DFT results

Zn$_8$SbP$_7$Se$_8$S$_{16}$ (#8) was studied in r²SCAN+D4, where its volumetric mass density equals 3.89 g/cm^3 and its ΔE vs. competing phases equals 61 meV/atom.
2H-NbS2 (P63/mmc) was studied in r²SCAN+rVV10, where its volumetric mass density equals 4.37 g/cm^3 and its ΔE vs. competing phases equals 1 meV/atom. In the lab, it shows a density of 4.41 g/cm³ (hexagonal).
Mn$_3$In$_2$F$_8$ (#12) was studied in r²SCAN+U+rVV10, where its volumetric mass density equals 3.91 g/cm^3 and its ΔE vs. competing phases equals 88 meV/atom.
Within DFT (r2SCAN), Y$_2$BiO$_2$ (#139) is found to have a volumetric mass density of 6.89 g/cm^3, a ΔE vs. competing phases of -62 meV/atom, a cohesive energy (E$_{coh}$) of 6.18 eV/atom and a D(E$_F$) of 0.12 per eV per atom.
K$_2$MoS$_4$ (#62) was studied in DFT (r2SCAN), where its volumetric mass density equals 2.53 g/cm^3, its ΔE vs. competing phases equals -51 meV/atom and its cohesive energy (E$_{coh}$) equals 3.86 eV/atom.
Co$_{16}$SiO$_3$(CO$_3$)$_{15}$ (#155) was studied in r²SCAN+U, where its volumetric mass density equals 4.21 g/cm^3 and its ΔE vs. competing phases equals 26 meV/atom.
Within DFT (r2SCAN), NdCrO3 (Pnma) is found to have a volumetric mass density of 7.05 g/cm^3 and a ΔE vs. competing phases of -115 meV/atom. Experiment gives it a density of 7.088 g/cm³ (perovskite, from unit-cell volume).
Cr$_8$ZrTi$_7$F$_{48}$ (#139) was studied in r²SCAN+U, where its volumetric mass density equals 2.89 g/cm^3 and its ΔE vs. competing phases equals 75 meV/atom.
CuHg2AlS4 (I-4) was studied in DFT (r2SCAN), where its volumetric mass density equals 5.91 g/cm^3, its ΔE vs. competing phases equals 17 meV/atom and its cohesive energy (E$_{coh}$) equals 3.11 eV/atom.
Within DFT (r2SCAN), Rh2S3 (Pbcn) is found to have a volumetric mass density of 6.37 g/cm^3, a ΔE vs. competing phases of -22 meV/atom and a cohesive energy (E$_{coh}$) of 4.57 eV/atom. Experiment gives it a density of 6.4 g/cm³ (298 K) and a cohesive energy of 4.61 eV per atom.
Within r²SCAN+rVV10, β-MoB2 (R-3m) is found to have a volumetric mass density of 7.16 g/cm^3, a ΔE vs. competing phases of -56 meV/atom, a cohesive energy (E$_{coh}$) of 6.66 eV/atom and a D(E$_F$) of 0.30 per eV per atom. Experiment gives it a density of 7.12 g/cm³ (rhomb). Experiment gives MoB2 (phase not stated) a cohesive energy of 6.448 eV per atom (derived from formation enthalpy at 298 K).
Within r²SCAN+rVV10, double perovskite Ba2MgWO6 (Fm-3m) is found to have a volumetric mass density of 7.28 g/cm^3, a ΔE vs. competing phases of -63 meV/atom and a cohesive energy (E$_{coh}$) of 6.26 eV/atom.
Fe (#225) (spin-restricted) was studied in DFT (r2SCAN), where its volumetric mass density equals 9.35 g/cm^3, its cohesive energy (E$_{coh}$) equals 3.92 eV/atom and its D(E$_F$) equals 1.566 per eV per atom. As measured, Fe (Im-3m) has a cohesive energy of 4.29 eV per atom (298 K). As measured, Fe (bc cubic, Im-3m) has a density of 7.86 g/cm³ (293 K).
NiAuBi$_3$ (#11) was studied in DFT (PBEsol), where its volumetric mass density equals 12.19 g/cm^3, its ΔE vs. competing phases equals 20 meV/atom and its D(E$_F$) equals 0.46 per eV per atom.
SrEr$_2$O$_4$ (#62) was studied in hybrid DFT (HSE06), where its volumetric mass density equals 8.11 g/cm^3 and its ΔE vs. competing phases equals -5 meV/atom.
Sr$_4$Zr$_4$O$_{11}$ (#6) was studied in DFT (r2SCAN), where its volumetric mass density equals 5.32 g/cm^3, its ΔE vs. competing phases equals 57 meV/atom and its cohesive energy (E$_{coh}$) equals 6.63 eV/atom.